DFT results

crystal & system & functional & remark & Et − Ev (+1/0), 4H-SiC [eV] \\
\hline
V_C near the SiO2/4H-SiC(1-100) interface & d = 0.2 Å into 4H-SiC (interface 1), bonds to 1 O + 3 Si & r²SCAN & one site in one model; the defect moves or rebonds away from this site; its rebonding leaves an atom further out short of a bond; the same calculation in HSE06 missed its lab check & 1.14 \\